formula & symmetry & system & functional & remark & result \\
\hline
sinoite (Si2N2O) & - & boron–hydrogen complex (B_Si–H_i), charge -1, spin 1/2, about C1 symmetry, nucleus: O with 1 B at 1.48 Å and 1 Si at 1.60 Å, 2.29 Å from the atom with the most spin & DD-PBE0 on HSE06 geometries & this charge is never the stable one & isotropic ¹⁷O hyperfine coupling a -22.5 MHz; axial ¹⁷O hyperfine coupling b (A∥ = a + 2b) -7.00 MHz; quadrupole coupling eQVzz/h of ¹⁷O -6.64 MHz; net spin on the atom (in its Voronoi cell) 0.036 electrons \\
amorphous InGaZnO4 of low density (5.24 g/cm³) & - & O atom (bonded to 1 In, 1 Ga and 1 Zn; to 1 Ga and 2 Zn without the defect; 2.64 Å from the defect) at an O vacancy holding one H (charge +1; as H on metal; the missing O was bonded to 2 In and 2 Zn; nearest metals Zn at 1.7 Å, In at 2.3 Å, Zn at 2.4 Å, In at 2.8 Å and Zn at 4.3 Å) & DFT (r2SCAN) & not checked against measurements; a learned potential made the glass; includes a lasting rearrangement of the glass; without the cell's charged background, about 0.2 eV higher per unit of positive charge; with the core hole its sign may differ & initial-state O 1s binding-energy shift (relative to its element's mean in the defect-free film) -0.17 eV; initial-state O 1s binding-energy shift (relative to the same atom without the defect) -0.05 eV \\
4H-SiC & P63mc & Ta on C's site, 4H polytype, quasi-cubic (k) C site, charge +1, Ta relaxed off the site, no free-carrier scattering, averaged over directions & HSE06 (partly with r2SCAN force constants) + T-matrix and Boltzmann transport & the same calculation in r2SCAN missed its lab check on dopants that give free carriers; the defect's scattering is probably a little low; from a small supercell, whose images affect the defect strongly & lattice thermal conductivity at 300 K (1e17 defects/cm³) 462 W/(m K); lattice thermal conductivity at 300 K (1e18 defects/cm³) 411 W/(m K); lattice thermal conductivity at 300 K (1e19 defects/cm³) 273 W/(m K); lattice thermal conductivity at 300 K (1e20 defects/cm³) 104 W/(m K) \\
amorphous In-Ga-Zn-O (In:Ga:Zn = 10:1:1) & - & O atom (neighbours Zn at 1.94 Å (which has 4 O), Ga at 1.99 Å (5 O), In at 2.19 Å (6 O), In at 2.37 Å (6 O); 1.52 Å from the defect) at an O vacancy (charge +2; the missing O was bonded to 3 In and 1 Zn; nearest metals Zn at 2.1 Å, In at 2.2 Å, In at 2.3 Å, In at 2.3 Å and Ga at 3.4 Å) & DFT (r2SCAN) & such values missed their lab check; a learned potential made the glass & quadrupole coupling C_Q of ¹⁷O -2.08 MHz; field-gradient asymmetry η 0.83 \\
S at the Σ5 (210)[001] symmetric tilt grain boundary in fcc Cu & - & substituting for Cu 0.6 Å from the boundary plane, one solute atom per 0.86 nm² & DFT (r2SCAN) & this method missed its lab check; the solute relaxes over 1 Å off that site & segregation energy from a substitutional site in bulk Cu (negative if bound) -0.49 eV \\
clean Al(111) surface after uptake of 14.5 H atoms/nm² & - & reaction H(g) → H(surface), lateral cell area of 0.83 nm² & RPBE//r2SCAN+rVV10 & r2SCAN+rVV10 missed its lab check; a rebuilt layer, which a real surface needn't reach & mean reaction energy (from zero up to this coverage) -2.09 eV \\
the reaction cyclo[CCCH2CH2CHCCH2CH]* → CCH2CH2CHCCH2CHC* on Ir(211) & - & - & harmonic transition-state theory on rev-vdW-DF2 & this method missed its lab check on barriers & log10 of the forward rate constant in s⁻¹ (200 °C) 3.9; log10 of the forward rate constant in s⁻¹ (300 °C) 5.6; log10 of the forward rate constant in s⁻¹ (400 °C) 6.7; log10 of the backward rate constant in s⁻¹ (300 °C) 3.8 \\
a-Ga-Zn-O (cation ratio Ga:Zn = 5:1) & - & O atom (of a hydroxyl; neighbours Ga at 1.95 Å (which has 4 O), Ga at 1.99 Å (5 O); H at 0.977 Å; 0.98 Å from the defect) at interstitial H (charge +1; as a hydroxyl; nearest metals Ga at 2.5 Å, Ga at 2.5 Å, Zn at 2.6 Å, Zn at 2.9 Å and Ga at 3.1 Å) & LAK on r2SCAN geometries & such values missed their lab check; a learned potential made the glass & quadrupole coupling C_Q of ¹⁷O -6.42 MHz; field-gradient asymmetry η 0.74 \\
clean (110)-oriented NiAl surface & - & As atom (in AsH; bonded to H, and to 2 Ni and 2 Al of the surface) of reacted AsH3 (split into AsH (on Al and Ni) and 2 × H (on Ni)), adsorbate coverage of 1.08 per nm² & r2SCAN ΔSCF on r2SCAN+rVV10 geometries & not checked against measurements; other products may be lower & core-level As 3d5/2 binding-energy shift (relative to As bonded to 3 H in gaseous AsH3, after adding the adsorbate-free surface's work function) -3.17 eV; initial-state part of the As 3d5/2 shift (relative to As bonded to 3 H in gaseous AsH3, after adding the adsorbate-free surface's work function) 0.87 eV; final-state (screening) part of the As 3d5/2 shift (relative to As bonded to 3 H in gaseous AsH3, after adding the adsorbate-free surface's work function) -4.04 eV \\
the reaction CHNH* → CNH* + H* on N/Ti-terminated TiN(100) & - & - & harmonic transition-state theory on rev-vdW-DF2 & this method missed its lab check on barriers & log10 of the forward rate constant in s⁻¹ (200 °C) -0.8; log10 of the forward rate constant in s⁻¹ (300 °C) 1.6; log10 of the forward rate constant in s⁻¹ (400 °C) 3.2; log10 of the backward rate constant in s⁻¹ (300 °C, per site at unit coverages) 11.2 \\
CCCHCHCCO* on Mo(111) & - & - & optB88-vdW//rev-vdW-DF2 & the same calculation in rev-vdW-DF2 missed its lab check & formation energy (against CH4(g), H2O(g) and H2(g)) 4.65 eV \\
hydroxylated monoclinic ZrO2(-111) with 4.5 bridging OH nm⁻² & - & HfCl4 adsorbed on a full inhibitor layer of bis(dimethylamino)dimethylsilane (bound by SiMe2(NMe2)2 + H* → SiC4H12N* + C2H7N; 2.3 per nm²), less one molecule per cell,, supercell area 1.33 nm², p_gas = 10 Pa & transition-state theory on ωB97M-V//r2SCAN+rVV10 & not checked against measurements; with estimated vibrations & log10 of the equilibrium fractional coverage by the intact molecule, ignoring reactions (250 °C) 0.0 \\
α-Al2O3 & - & lanthanum–hydrogen complex (La_Al–H_i), charge -1, C1 symmetry, local vibrational mode: the 2nd highest of 3 & HSE06 at r2SCAN's lattice & - & harmonic wavenumber (80-site cell, one k-point) 1426 cm-1 \\
clean (110)-oriented RuAl surface & - & C atom (bonded to O and 2 C, and to Ru of the surface; one of 2 alike) of intact adsorbed hexafluoroacetylacetone (enol), adsorbate coverage of 1.00 per nm² & r2SCAN on r2SCAN+rVV10 geometries & - & Bader charge of C (ground state) 0.42 e; Bader charge of C (with the core hole, counting its charge) -0.55 e; adsorbate's gain of Bader electrons with the core hole (which overstates the charge transfer) 0.78; range of the initial-state C 1s shifts over the like atoms (highest less lowest) 0.20 eV \\
Si-Si scission by HF(aq) (Si model cluster: Si(SiH3)F2-SiH3) & - & 4 additional explicit water molecules, 1 M etchant, associative mechanism & PBE0-D3(BJ)/SMD//B3LYP-D4 & this method missed its lab check & Gibbs energy of the reactant complex relative to the separated reactants (25 °C) 28.3 kJ/mol; Gibbs energy of the first transition state relative to the separated reactants (Si-F forms and H transfer, 25 °C) 29.9 kJ/mol; Gibbs energy of the intermediate relative to the separated reactants (adduct, 25 °C) 18.3 kJ/mol; Gibbs energy of the second transition state relative to the separated reactants (Si-Si breaks and 2 H transfers, 25 °C) 74.4 kJ/mol; Gibbs energy of the product complex relative to the separated reactants (25 °C) -78.9 kJ/mol \\
CH3* on Al/Co-terminated CoAl(110) & - & - & RPBE//rev-vdW-DF2 & the same calculation in rev-vdW-DF2 missed its lab check & adsorption energy (negative if bound) -1.69 eV; formation energy (against CH4(g) and H2(g)) 0.68 eV \\